Simulation summary

A slab cut parallel to the (001) plane of yttrium scandium telluride YSc2Te4 (approximately 13 Å thick, indexed in the unit cell of the ordered structure) was studied in HSE12s, where its electron work function equals 4.72 eV.
the tungsten aluminum oxide WAlO4 (space group C2/m, monoclinic) was studied in DFT-HSE06, where its formation energy per atom equals -2.54 eV per atom.
Within DFT-r2SCAN, the scandium titanium manganese silicide Sc2TiMnSi2 (space group P-4m2, tetragonal) (remark: doubtful) is found to have a net spin moment of 0.23 μB per atom.
Within PBEsol+SOC, the (101) surface of Co2ZnAl3 (space group P4/mmm) (5.5 Å film) is found to have a D(E) averaged from about 0.2 eV below to about 0.2 eV above E_F of 0.701 states/eV per atom, a highest spin moment of any atom of 0.607 μ_B and a maximum absolute m_orb over all atomic sites of 0.055 μ_B.
The (110) surface of VTaNbC3 (space group I4mm) (8.7 Å film) was studied in DFT-r2SCAN, where its D(E) averaged from about 0.2 eV below to about 0.2 eV above E_F equals 0.460 states/eV per atom.
Within HSEsol, MnFeS3 (space group P21/m) is found to have a theoretical energy gap of 0.00 eV.
the zirconium tungsten molybdenum nitride ZrW2Mo3N6 (space group P312, trigonal) was studied in DFT-PBEsol, where its D(E) averaged from about 0.4 eV below to about 0.4 eV above E_F equals 0.441 states/eV per atom.
Within DFT-PBEsol, Ir at the Ru position (IrRu) in Ru2FeAl intermetallic (space group R-3m, rhombohedral) (1-in-16 replacement) is found to have a D(E) averaged from about 0.4 eV below to about 0.4 eV above E_F of 0.717 states/eV per atom, a total spin moment per cell of 0.081 μ_B, a highest spin moment of any atom of 2.786 μ_B and a spin polarisation near the Fermi level of -1.28 %.
The (100) surface of SrAg2Zn2 (space group P4/nmm) (6.7 Å film) was studied in optB88-vdW, where its D(E) averaged from about 0.2 eV below to about 0.2 eV above E_F equals 0.439 states/eV per atom.
Within DFT-PBEsol, neutral antisite Mg on the Sb sublattice (MgSb) (5-fold site) in magnesium lanthanum nickel antimonide MgLa2Ni4Sb3 (space group P-4m2, tetragonal) (supercell of 30 atoms) is found to have a D(E) averaged from about 0.4 eV below to about 0.4 eV above E_F of 0.609 states/eV per atom.
Within DFT-HSE06, a (0001)-oriented surface of MgAg4Al2 intermetallic (space group R-3m, rhombohedral) (20.8-Å-thick slab) (remark: doubtful) is found to have an electron work function of 3.83 eV.
Cs2Po5(001) surface (space group C2/m, monoclinic) (5.3-Å-thick slab) was studied in vdW-DF-C09 (remark: doubtful: it includes the strain energy of another functional's geometry), where its surface energy equals 0.32 J m⁻².
Nb3Mo3AgAl (space group R3) was studied in PET-MAD-S 1.6 (machine-learned potential), where its C44 equals 100.7 GPa and its ν_VRH equals 0.256.
Within DFT-PBEsol, Cu4Mg2SiGeS8 (space group Amm2, orthorhombic) is found to have a mean atomic volume of 18.7 Å³ per atom.
Within DFT-r2SCAN, a slab cut parallel to the (010) plane of Ag2Cu2TeO6 (thickness: approx. 9 Å, indexing: ordered cell, substitution: Co for outermost Cu) is found to have an electron affinity (EA) of 4.20 eV.
Within BLYP, Li at the Cu position (LiCu) in yttrium copper telluride Y2CuTe (space group P2_1/m, monoclinic) (1-in-8 replacement) (remark: doubtful: it includes the strain energy of another functional's geometry) is found to have an energy of substitution of 0.74 eV.